Calculated properties

According to ωB97M-V//ωB97X-D3(BJ), the reactant complex of the gas-phase protolysis MoOF₄ + CH₃CH(CH₃)OH → MoO(CH₃CH(CH₃)O)F₃ + HF (2S+1 = 1) (remark: not checked against measurements) has a ΔH_298 with respect to the isolated reactants of -81.7 kJ mol⁻¹.
According to transition-state theory on RPBE with r2SCAN+rVV10's prefactor, a Zr adatom on Pt(100) (remark: the same calculation in r2SCAN+rVV10 missed its lab check on barriers; the prefactor is assumed, and may be tenfold off) has a single-path rate of place exchange between adatom and surface atom at 25 °C of 41000 s⁻¹, a single-path rate of place exchange between adatom and surface atom at 100 °C of 1.6e+06 s⁻¹, a single-path rate of place exchange between adatom and surface atom at 250 °C of 1e+08 s⁻¹ and a single-path rate of place exchange between adatom and surface atom at 400 °C of 9.9e+08 s⁻¹.
According to PBEsol on r2SCAN geometries, the recoil ejection of HCl from the surface of reconstructed a-Al₂O₃ surface with OH, further modified with 7.2 HCl per nm² (0 K, 1.11 nm² cell, kick of HCl as one unit along the outward surface normal, not covalently bound, Cl outermost) (remark: not checked against measurements; a learned potential made the glass) has an unrelaxed binding energy of HCl (cost of removal as a neutral unit, all atoms fixed) of 0.40 eV.
At the RPBE on r2SCAN geometries level, Ga substituting for Nb in amorphous Ni₆₀Nb₄₀ (arithmetic mean over sites) (remark: not checked against measurements; a learned potential made the glass; only 2 sites gave a value) shows a formation energy of the substitutional atom, bulk Ga and Nb references of -0.21 eV.
According to r2SCAN on HSE06 geometries, vanadium incorporated on the titanium sublattice in anatase TiO₂ (space group I4₁/amd, #141) (charge +2, spin 1/2, about C1 symmetry, nucleus: O with 2 Ti at 2.07 to 2.23 Å and 1 V at 2.09 Å, with the most spin) (remark: a lower, rearranged state exists) has a ¹⁷O quadrupolar coupling constant CQ of -12.9 MHz and a net spin within the atom's Voronoi cell of 0.830 electrons.
According to optB88-vdW on rev-vdW-DF2 geometries, an ordered monolayer of the phosphonic acid C18H39O3P (R-PO(OH)2 → RPO3* + H2, R = octadecyl) on pristine Ru(0001) (3.17 molecules/nm², 1 per cell) (remark: not checked against measurements; noisy by about 0.05 eV) has a work function of the bare surface of 5.32 eV.
At the rev-vdW-DF2 level, the band of the rock of GeH3 bonded to Ge (2 modes per cell) at the reacting site after the step Ge2H6(g) → GeH3* + GeH3* (at two bonded surface atoms (bare Si and bare Ge)) on otherwise H-covered Si(110) (1.3 nm² cell) (remark: not checked against measurements; the product may have lower forms) shows an IR band intensity per simulation cell (electric field along the surface normal) of 0.8 km/mol.
According to rev-vdW-DF2, Nb in place of one Si atom 5.1 Å below the Si-terminated PtSi(011) surface (axes b < a < c) (remark: this method missed its lab check on pure metals) has a substitutional energy of Nb at the Si site (μ_Nb and μ_Si from the pure solids) of 1.88 eV.
At the rev-vdW-DF2 level, the reaction Ir(CH2CHCH2)3* → Ir(CH2CHCH2)2(CH2CCH2)* + H* on Ir(211) precovered with 7.7 CO per nm² (1.82 nm² cell) shows a r(C···H) of the scissile bond in the transition structure of 1.49 angstrom, an abs(ν_imag) at the TS, rigid slab of 761 cm^-1, a Q_ads^TS (Bader, net) of 0.13 e and a ZPE(TS) − ZPE(reactant state) of -0.19 eV.
At the HSE06-D3(BJ)//r2SCAN+rVV10 level, the etch step (*N)2(*NH)SiF + HF(g) → (*N)(*NH)SiF2 + *NH (HF breaking the Si-N back bond (to *N), with a neighbouring group of the surface as the proton's relay) on β-phase Si₃N₄ (0001) surface functionalized with OH at 6.0 groups/nm² and NH at 6.0 groups/nm² (simulation cell of 1.50 nm²) (remark: r2SCAN+rVV10 missed its lab check on barriers; a higher saddle may lie on the way; a lower path may exist; the surface is metastable, as it has a lower form) shows an E_act (adsorbed reactants → TS) of 2.29 eV, a transition-state energy relative to the separated reactants of 1.73 eV and an energy barrier for the reverse reaction of 1.44 eV.
At the r2SCAN+rVV10 level, the reaction Si-O + CH3OH → Si-OCH3 + H-O of one molecule with one Si-O bond in phosphosilicate glass (PSG) with P:Si = 1:8 (Si₃₂P₄O₇₄ model) (at one 1.63 Å bond picked for a low transition state, with the attacked Si bonded to 4 O, and the leaving O to 1 P and 1 Si at an angle of 155° to the bond, at the transition state) (remark: the glass is a bond-switching model) shows a d(Si–O) between the attacked and leaving atoms of 2.53 angstrom, a r(Si_attacked–O_molecule) of 1.74 angstrom, a r(O_mol···H_transferred) of 1.01 angstrom and a d(O_leaving–H_transferred) of 1.69 angstrom.
At the rev-vdW-DF2 level, cleavage of fluorine from surface-bound AlF₂I, with AlFI and F both staying adsorbed, on NiAl(100) terminated by aluminum (remark: this method missed its lab check) shows an activation energy from the adsorbed reactant of 0.50 eV and a saddle-point energy with respect to the gaseous reactant of -2.40 eV.
According to transition-state theory with Eckart tunneling on ωB97M-V//ωB97X-D3(BJ), the gas-phase ligand exchange HfI4 + BCl3 → HfClI3 + BCl2I (remark: not checked against measurements) has a decadic logarithm of the reaction rate constant in cm³ per molecule per second at 100 °C in the high-pressure limit of -18.2, a decadic logarithm of the reaction rate constant in cm³ per molecule per second at 200 °C in the high-pressure limit of -17.4, a decadic logarithm of the reaction rate constant in cm³ per molecule per second at 300 °C in the high-pressure limit of -16.8 and a decadic logarithm of the reaction rate constant in cm³ per molecule per second at 400 °C in the high-pressure limit of -16.4.
At the harmonic transition-state theory on rev-vdW-DF2 level, the reaction Si3H8* → SiH3SiHSiH3* + H* on Si-terminated tetragonal MoSi2(112) precovered with 6.5 Br per nm² (1.24 nm² cell) (remark: this method missed its lab check on clean surfaces' barriers; the layer has a lower arrangement that the search missed; the surface itself rearranges; the layer rearranges into a higher form than its reference, and a lower one may exist) shows a log10(reaction probability per collision from the gas) at 300 °C, site blocking by the layer ignored of -12.1.
At the ωB97M-V/SMD//B3LYP-D4 level, hydrolytic cleavage of the silicon–carbon bond of the low-k organosilicate model compound Si(OH)₃-CH₃ by H₃O⁺ in aqueous acid (4 additional explicit water molecules, 1 M etchant, dissociative pathway) (remark: this method missed its lab check; a structure keeps a stray imaginary mode; probably too high, as the hydronium must stay beside the bond) shows a gas-phase electronic contribution to ΔG‡ at 25 °C of 79.9 kJ mol⁻¹, an implicit-solvent correction to the activation free energy at 25 °C of 40.2 kJ mol⁻¹, a ZPE correction to the activation free energy at 25 °C of -2.7 kJ mol⁻¹, a thermal enthalpy component of the free energy barrier at 25 °C of -0.3 kJ mol⁻¹ and an entropic component of the activation free energy (−TΔS, 25 °C) of 50.5 kJ mol⁻¹.
At the HSE06 on r2SCAN geometries level, an H atom (neighbours Ga at 1.64 Å (which has 3 O), Ga at 1.80 Å (3 O); nearest O at 2.62 and 2.70 Å) at an O vacancy holding one H (charge 0; as H on metal; the missing O was bonded to 2 Ga and 1 Zn; nearest metals Ga at 1.7 Å, Ga at 1.9 Å, Zn at 2.3 Å, Zn at 3.0 Å and Zn at 3.3 Å) in a-Ga-Zn-O (cation ratio Ga:Zn = 1:1) (remark: not checked against measurements; a learned potential made the glass; it may ionize in a larger cell; this form is never the stable one in HSE06) shows a ¹H a_iso of 53.9 MHz, a smallest-magnitude eigenvalue of the ¹H hyperfine matrix of 41.6 MHz, a ¹H HFCC (intermediate-magnitude principal component) of 42.7 MHz and a largest-magnitude eigenvalue of the ¹H hyperfine matrix of 77.5 MHz.
At the r2SCAN level, Be on Ga's site next to N on As's site in zinc-blende GaAs (space group F-43m) (charge -1, C3v symmetry, atom: the defect's Be, with 1 N and 3 As as neighbours) shows an Einstein frequency along the stiffest axis (all other atoms fixed) of 436 cm^-1, a single-atom vibrational frequency along the axis of intermediate stiffness with all other atoms frozen of 375 cm^-1 and a single-atom vibrational frequency in the softest direction with all other atoms frozen of 375 cm^-1.
At the r2SCAN+rVV10//rev-vdW-DF2 level, dissociation of adsorbed Si₃H₈ into SiH₃SiH₂SiH₂* and H* on Si-terminated CoSi₂(111) bearing 3.6 CO per nm² (in-plane cell area 1.12 nm²) (remark: the same calculation in rev-vdW-DF2 missed its lab check on clean surfaces' barriers) shows an activation energy from the adsorbed reactant of 0.50 eV, a reverse activation energy relative to the separately adsorbed products of 1.41 eV and a saddle-point energy with respect to the gaseous reactant of 0.03 eV.
According to ωB97X-D3(BJ), Ru(cymene)(tmm) + CH₃ → Ru(cyclo[C(CH(CH₃)₂)CHCHC(CH₂)CHCH])(tmm) + CH₄ in the gas phase (cymene: p-cymene, tmm: trimethylenemethane) has a q_Hirshfeld(Ru) in product 1 of 0.35 e, a C-H distance (new bond, second product) of 1.10 angstrom, a Mayer bond index for the C-H bond formed in the second product of 1.00 and a q(C) (Hirshfeld, second product) of -0.17 e.
At the HISS level, Ru on Zn's site in wurtzite ZnO (space group P63mc) (net spin 5 μB at charge +1 and 4 μB at charge 0) (remark: such barriers missed their lab check, and real ones can be far lower) shows a ΔEb for electron capture, q = +1 (classical, from potential energy curves along the configuration coordinate) of 0.00 eV, a Marcus barrier for conduction-band electron capture by the +1 charge state of 0.00 eV, a height of the crossing point above the initial-state minimum in the configuration coordinate diagram, hole capture at q = 0 of 0.81 eV and a Marcus barrier height for hole trapping at the defect with charge 0 of 0.75 eV.
At the HSE06 level, O_i close to the Si(111)–SiO₂ boundary (Δz = 0.6 Å into Si from interface 1, 2 Si bonded in the 0 state, 2 Si in the -2 state) (remark: one site in one model; one charge is only metastable; its depth differs with its charge; this method missed its lab check) shows a thermodynamic charge-state transition energy (0/-2) from the top of the silicon valence band of 2.43 eV, an EC − Et (0/-2, Si) of -1.30 eV, a Fermi level above the amorphous SiO₂ VBM at which charge states 0 and -2 have equal formation energy of 5.93 eV and a CTL (0/-2) depth below the a-SiO₂ CBM of 1.54 eV.
At the HSE06 on r2SCAN+rVV10 geometries level, polar o-HfO₂ with 6.25% of the cations replaced by Sc and 1.56% of the O sites left vacant as compensation ((001) epitaxial film, -1% biaxial strain, alloy modeled by one Hf₃₀Sc₂O₆₃ SQS, polarization reversal of 32 formula units along the lowest path found without constraints) shows a calculated E_gap (at the transition state) of 5.3 eV.
According to binary-encounter-Bethe (BEB) theory on G0W0 levels//ωB97X-D3(BJ), gaseous BCl2(OH) (name: dichloro(hydroxy)borane) (remark: not checked against measurements) has a Maxwellian electron-impact ionization rate coefficient at Te = 2 eV of 1.2e-16 m³/s, a Maxwellian electron-impact ionization rate coefficient at Te = 3 eV of 1.3e-15 m³/s, a Maxwellian electron-impact ionization rate coefficient at Te = 5 eV of 1.1e-14 m³/s and a Maxwellian electron-impact ionization rate coefficient at Te = 10 eV of 6.3e-14 m³/s.
According to HSE06, the Si_Te defect in BiSbTe₃ (space group P2/m, #10) (ordered alloy, 2n site, 1 Sb + 2 Bi nearest neighbours at a mean 3.04 Å) (remark: a further charge may be stable; this method missed its lab check) has a most positive thermodynamically stable charge state of 0.00 e and a minimum stable charge state of -2 e.